Within HSE06 hybrid DFT, a substitutional N impurity at the O site in monoclinic hafnia (charge 0, spin 1/2, on the O site with 3 Hf at a mean 2.08 Å, about C1 symmetry) (remark: this charge is never the stable one) is found to have a sum of Hf atomic spin populations of 0.00 electrons, a sum of N atomic spin populations of 0.85 electrons and a sum of O atomic spin populations of 0.15 electrons.